Q: What does transition-state theory on HSE06-D3(BJ)//r2SCAN+rVV10 give for the reaction HfCl4 → HfCl3* + Cl* at a full inhibitor layer of (dimethylamino)trimethylsilane (bound by SiMe3(NMe2) + H* → SiC3H9* + C2H7N; 2.8 per nm²), less one molecule per cell, on OH-covered Cu2O(100) (5.6 bridging OH per nm²), a model for native Cu oxide (1.43 nm² cell, gas at 10 Pa) (remark: not checked against measurements; from a constrained structure, not a true saddle; the product can fall back, so it assumes a further step that takes 1 s; with estimated vibrations)?
A: The log10 of the net turnover frequency in s⁻¹ at 150 °C, neglecting competing reactions is 4.1, the log10 of the net turnover frequency in s⁻¹ at 250 °C, neglecting competing reactions is 4.0 and the log10 of the net turnover frequency in s⁻¹ at 350 °C, neglecting competing reactions is 3.6.

Task: estimate the CCSD(T)//ωB97X-D3(BJ) result for the gas-phase dissociation GeH3(tBu) → GeH2(tBu) + H (remark: not checked against measurements).
Answer: BDE at 0 K 3.62 eV

Q: What does HSE06 give for a Ga dangling bond (backed by three N) with added F near the interface of SiO2 on the polar faces of Al0.25Ga0.75N (0.5 Å into the Al0.25Ga0.75N from interface 1, the metal face, (0001), of Al0.25Ga0.75N against SiO2) (remark: one site in one model; the passivant doesn't stay bonded at the defect; the defect moves or rebonds away from this site; this method missed its lab check)?
A: The Fermi contact coupling of 69Ga at the atom carrying the most spin, charge state -1 is 4000.4 MHz.

Q: What does r2SCAN+rVV10 give for polar orthorhombic (Pca21) ZrO2 with Lu on 6.25% of the cation sites and compensating vacancies on 1.56% of the O sites ((001) film at +2% biaxial strain, one quasi-random Zr30Lu2O63 cell)?
A: The V/N_cation is 35.10 Å³, the average polar distortion amplitude per anion, measured from the fluorite positions is 0.250 angstrom and the in-plane film stress, averaged over the two in-plane directions (tensile > 0) is 7.8 GPa.

Task: estimate the rev-vdW-DF2 result for the RuAl(110) slab with one P atom substituted at the Ru site 2.1 Å below its Al/Ru-terminated surface (remark: this method missed its lab check on pure metals).
Answer: formation energy of substitutional P at the Ru site relative to PH3(g) − 3/2 H2(g) and Ru(s) -0.15 eV and E_seg (vs. equivalent site 4.2 Å deep, negative when this site is preferred) -0.82 eV

Q: What does B3LYP-D4/C-PCM give for the first intermediate in the cleavage of the Si–Ge bond of the SiGe cluster model SiH(OH)2-GeH3 by OH⁻ in water (3 further explicit waters, etchant at 1 mol/L, associative path; at this point: adduct)?
A: The distance between the central Si and the leaving Ge is 2.426 angstrom.

Q: What does detailed balance with unit sticking on optB88-vdW//rev-vdW-DF2 give for Al(CH3)2F adsorbed on NiAl(110) exposing both Al and Ni atoms (remark: the same calculation in rev-vdW-DF2 missed its lab check on binding energies)?
A: The log10 k_des(200 °C) in s⁻¹ is 3.7, the log10 k_des(300 °C) in s⁻¹ is 6.1 and the log10 k_des(400 °C) in s⁻¹ is 7.7.

Q: What does PBE0-D3(BJ)/SMD//B3LYP-D4 give for the Si–N scission of a water-solvated silicon nitride cluster (Si(OH)F2-NHSiH3) by HF in combination with the H3O⁺ cation (3 further explicit waters, etchant at 1 mol/L, its parts already together, associative path) (remark: this method missed its lab check)?
A: The Gibbs energy change ΔG for forming the prereaction complex from the separated reactants at 25 °C is 23.9 kJ/mol, the free energy of TS1 with respect to the isolated reactants at 25 °C (Si–F formation with 2 H transfers) is 53.3 kJ/mol, the ΔG of the first intermediate (adduct) vs. separated reactants at 25 °C is 23.5 kJ/mol, the relative free energy at 25 °C of the adduct formed as the second intermediate, with the sum of the isolated reactants set to zero is -15.8 kJ/mol and the relative free energy of the product complex (PC) at 25 °C, with the sum of the isolated reactants set to zero is -45.7 kJ/mol.

Task: estimate the r2SCAN+rVV10 result for Si-doped t-ZrO2 (P42/nmc) at 12.5% of cation sites, with dopants filling successive neighbouring cation planes perpendicular to the polar-phase c axis (stress-free, Zr28Si4O64 cell) (remark: this method missed its lab check; the tetragonal cell is distorted, and is tetragonal only on average).
Answer: mean static relative permittivity at constant strain 30.9, smallest principal static relative permittivity, strain-clamped 19.0, intermediate principal clamped static permittivity ε^S 35.3 and largest principal static dielectric constant at fixed strain 38.4

Q: What does r2SCAN + transition-state theory with r2SCAN vibrations give for the Al vacancy on Al/Sc-terminated C15 Al2Sc(110) (ideal cut, lowest-energy termination) (remark: this method missed its lab check on pure metals' adatoms; its lowest form is Al vacancy plus Al on Sc's site plus Sc on Al's site; uses lower magnetic states in which it wasn't relaxed; this ideal face wouldn't be stable in equilibrium)?
A: The log10[Dd (cm²/s)] across [-110] at T = 300 °C is -20.7, the log10 of the surface mass-transport diffusivity δD (cm³/s) at 100 °C across [-110], stoichiometric crystal is -49.9, the log10 of the surface mass-transport diffusivity δD (cm³/s) at 300 °C across [-110], stoichiometric crystal is -35.1 and the log10 of the surface mass-transport diffusivity δD (cm³/s) at 400 °C across [-110], stoichiometric crystal is -31.1.

Task: estimate the transition-state theory on r2SCAN+rVV10 result for the reaction O-H* + Hf(OtBu)4 → O-Hf(OtBu)3* + tBuOH (Hf(OtBu)4 = tetrakis(tert-butoxo)hafnium) at a full inhibitor layer of (dimethylamino)trimethylsilane (bound by SiMe3(NMe2) + H* → SiC3H9* + C2H7N; 2.5 per nm²), less one molecule per cell, on amorphous HfO2 with 6.7 OH per nm² (1.19 nm² cell, gas at 10 Pa) (remark: not checked against measurements; crowded by its periodic images; one patch of a glass that a learned potential made; with estimated vibrations).
Answer: log10 of the net turnover frequency in s⁻¹ at 150 °C, neglecting competing reactions -10.2, log10 of the net turnover frequency in s⁻¹ at 250 °C, neglecting competing reactions -9.6 and log10 of the net turnover frequency in s⁻¹ at 350 °C, neglecting competing reactions -9.2

Q: What does r2SCAN+rVV10 give for the band of the symmetric Ge-H stretch of GeH3 bonded to Si (2 modes per cell) at the reacting site after the step Ge2H6(g) → GeH3* + GeH3* (at the two atoms of one dimer (bare Si and bare Si)) on otherwise H-covered Si(001)-2×1 (2.4 nm² cell) (remark: not checked against measurements; this method's intensities are noisy on Si and Ge, and weak ones by twofold or more; the product may have lower forms)?
A: The per-cell infrared absorption intensity for light polarized normal to the surface is 60 km/mol.

Task: estimate the LC-ωPBE-D3(BJ)/SMD//B3LYP-D4 result for aqueous-phase Si–N bond cleavage by H2O, aided by ethylenediamine, in the SiN_x model cluster SiF3-NHSiH3 (3 further explicit waters, etchant at 1 mol/L, associative path) (remark: this method missed its lab check; in ωB97M-V/SMD it lies below a neighboring minimum, so is no barrier from that side).
Answer: ΔG(TS4) vs. separated reactants (H transfer, 25 °C) -25.8 kJ/mol and Gibbs free energy of the fifth transition state (Si–N bond cleavage) relative to the separated reactants at 25 °C -21.0 kJ/mol

Q: What does PBE0-D3(BJ)//ωB97X-D3(BJ) give for the gas-phase ion-pair formation e⁻ + ZnMe(OAc) → ZnMe⁺ + OAc⁻ + e⁻ (remark: not checked against measurements)?
A: The thermochemical reaction threshold ΔE(0 K) is 8.60 eV.

Task: estimate the r2SCAN result for an In atom (neighbours O at 2.14, 2.14, 2.15, 2.18, 2.20 and 2.36 Å; nearest metal Zn at 2.99 Å; 4.17 Å from the defect) at an O vacancy holding two H (charge +1; as two H on metals; the missing O was bonded to 2 In and 1 Ga; nearest metals Ga at 1.7 Å, In at 2.1 Å, Zn at 3.1 Å, In at 3.3 Å and Zn at 3.3 Å) in amorphous InGaZnO_x (In/Ga/Zn molar ratio 5/1/6) (remark: a learned potential made the glass; the structure isn't a minimum in HSE06; this method's Ga and In couplings were 30 to 70% too small in two measured radicals; the isotropic part lacks core polarization; this form is never the stable one in HSE06).
Answer: isotropic ¹¹⁵In HFCC -28.0 MHz, principal ¹¹⁵In hyperfine coupling constant of least magnitude -24.2 MHz, middle eigenvalue of the In-115 hyperfine matrix (ordered by magnitude) -29.5 MHz and principal ¹¹⁵In hyperfine coupling constant of greatest magnitude -30.4 MHz

Task: estimate the RPBE + transition-state theory with r2SCAN vibrations result for orthorhombic titanium disilicide (TiSi2) in Cmcm (stoichiometric crystal) (remark: the same calculation in r2SCAN missed its lab check on diffusion in compounds; leaves out a mechanism that could be faster; a lower path may exist).
Answer: -d ln D/d(1/kBT) at 300 °C, D being the net-transport (not tracer) diffusivity of Ti along b 4.61 eV, log10 of the mass-transport (non-tracer) diffusion coefficient of Ti along the b axis in cm²/s at 100 °C -60.3, log10 of the mass-transport (non-tracer) diffusion coefficient of Ti along the b axis in cm²/s at 300 °C -38.5 and log10 of the mass-transport (non-tracer) diffusion coefficient of Ti along the b axis in cm²/s at 400 °C -32.5